According to r2SCAN+rVV10//rev-vdW-DF2, the reaction Si2H6* → 2 SiH3* on Co/Si-terminated CoSi(100) precovered with 1.3 iPr-amd per nm² (1.56 nm² cell, iPr-amd: N,N'-diisopropylacetamidinate) (remark: the same calculation in rev-vdW-DF2 missed its lab check on clean surfaces' barriers; the barrier may be too high, as the path starts above the reactants' lowest state; the slab's lower magnetic state isn't used; the clean surface's cell may differ in width) has a transition-state destabilization relative to the clean surface, both energies referenced to the gas (positive = less stable) of 0.74 eV. At the rev-vdW-DF2 level, the reaction Rh(MeCp)(chd)* → Rh(MeCp)* + chd* on Rh(211) precovered with 7.9 O per nm² (1.78 nm² cell, chd: 1,3-cyclohexadiene) (remark: this method missed its lab check on clean surfaces' barriers; the barrier may be too high, as the path starts above the reactants' lowest state; the surface itself rearranges; the layer rearranges into a higher form than its reference, and a lower one may exist; it binds differently on the clean surface; the clean surface's value is doubtful) shows a transition-state destabilization relative to the clean surface, both energies referenced to the gas (positive = less stable) of 2.79 eV. According to rev-vdW-DF2, the loss of one H atom from adsorbed Ir(CH₂CHCH₂)₃ to the Ir(111) surface, leaving Ir(CH₂CHCH₂)₂(CH₂CHCH)* and H*, at a CH₂CHCH₂ precoverage of 1.9 per nm² (slab area 1.61 × 10⁻¹⁴ cm² per cell) (remark: this method missed its lab check on clean surfaces' barriers; the clean surface was searched harder than the layer; it binds differently on the clean surface) has a transition-state destabilization relative to the clean surface, both energies referenced to the gas (positive = less stable) of 0.82 eV. According to RPBE//rev-vdW-DF2, SiH₄* ⟶ SiH₃* + H* on a 17.7 nm⁻² Pt-precovered, Si-terminated PtSi(011) surface (b < a < c) (slab area 1.58 × 10⁻¹⁴ cm² per cell) (remark: the saddle has no imaginary mode on a rigid slab; it binds differently on the clean surface) has a transition-state destabilization relative to the clean surface, both energies referenced to the gas (positive = less stable) of -0.32 eV. At the r2SCAN+rVV10//rev-vdW-DF2 level, HCOOH* → CHOH* + O* on Ru(0001) with 3.1 Me-amd per nm² (1.59 nm² cell, Me-amd: N,N'-dimethylacetamidinate) (remark: the same calculation in rev-vdW-DF2 missed its lab check on clean surfaces' barriers; it binds differently on the clean surface; the clean surface's cell may differ in width) shows a transition-state destabilization relative to the clean surface, both energies referenced to the gas (positive = less stable) of 0.68 eV. At the optB88-vdW//rev-vdW-DF2 level, the reaction Ni(Me-amd)2* → Ni(CH3NC(CH3)NCH2)(Me-amd)* + H* on Al/Ni-terminated NiAl(110) precovered with 21.9 Ni per nm² (1.64 nm² cell, Me-amd: N,N'-dimethylacetamidinate) (remark: the same calculation in rev-vdW-DF2 missed its lab check on clean surfaces' barriers; the program warned about an electronic state; the clean surface was searched harder than the layer; it binds differently on the clean surface) shows a transition-state destabilization relative to the clean surface, both energies referenced to the gas (positive = less stable) of -1.07 eV. At the RPBE//rev-vdW-DF2 level, the surface reaction H₂O_ad → OH_ad + H_ad on Si-terminated WSi₂(112) (tetragonal phase) in the presence of 14.5 coadsorbed O per nm² (slab area 1.24 × 10⁻¹⁴ cm² per cell) (remark: the layer has a lower arrangement that the search missed; the surface itself rearranges; the layer rearranges into a higher form than its reference, and a lower one may exist; may include a further rebuilding of the surface; only an estimate, as no saddle converged) shows a transition-state destabilization relative to the clean surface, both energies referenced to the gas (positive = less stable) of 0.46 eV. At the optB88-vdW//rev-vdW-DF2 level, the dissociation of adsorbed CH₃CH₂I into adsorbed C₂H₅ and I on Cl-precovered Mo(110) (8.9 Cl atoms per nm²) (slab area 1.12 × 10⁻¹⁴ cm² per cell) (remark: the same calculation in rev-vdW-DF2 missed its lab check on clean surfaces' barriers; the barrier may be too high, as the path starts above the reactants' lowest state; the saddle is mainly another motion than the bond's breaking; it binds differently on the clean surface) shows a transition-state destabilization relative to the clean surface, both energies referenced to the gas (positive = less stable) of 2.34 eV. According to r2SCAN+rVV10//rev-vdW-DF2, the reaction SiHCl3* → SiCl3* + H* on Si-terminated Mo3Si(110) precovered with 3.0 CO per nm² (1.35 nm² cell) (remark: the same calculation in rev-vdW-DF2 missed its lab check on clean surfaces' barriers; the clean surface's value is doubtful) has a transition-state destabilization relative to the clean surface, both energies referenced to the gas (positive = less stable) of 0.02 eV. At the optB88-vdW//rev-vdW-DF2 level, the reaction Si2Cl6* → 2 SiCl3* on Si-terminated C54-TiSi2(111) precovered with 3.7 N(CH3)2 per nm² (1.36 nm² cell) (remark: the same calculation in rev-vdW-DF2 missed its lab check on clean surfaces' barriers; only an estimate, as no saddle converged; the clean surface's value is doubtful; it binds differently on the clean surface) shows a transition-state destabilization relative to the clean surface, both energies referenced to the gas (positive = less stable) of 0.90 eV. At the RPBE//rev-vdW-DF2 level, the reaction MoH2Cp2* → MoHCp2* + H* on Si-terminated tetragonal MoSi2(112) precovered with 3.0 (Cp) per nm² (slab area 1.65 × 10⁻¹⁴ cm² per cell) (remark: the search may have missed a lower arrangement of the layer; it binds differently on the clean surface) shows a transition-state destabilization relative to the clean surface, both energies referenced to the gas (positive = less stable) of 1.77 eV. At the r2SCAN+rVV10//rev-vdW-DF2 level, the reaction Co(iPr-amd)2* → Co(iPr-amd)* + iPr-amd* on Si-terminated CoSi2(111) precovered with 6.1 Co per nm² (1.49 nm² cell, iPr-amd: N,N'-diisopropylacetamidinate) (remark: the same calculation in rev-vdW-DF2 missed its lab check on clean surfaces' barriers; the clean surface was searched harder than the layer; DFT didn't follow the whole path; may be bound too weakly, as this method favours another spin; it binds differently on the clean surface; the top lies below the separated reactants or products) shows a transition-state destabilization relative to the clean surface, both energies referenced to the gas (positive = less stable) of -1.34 eV.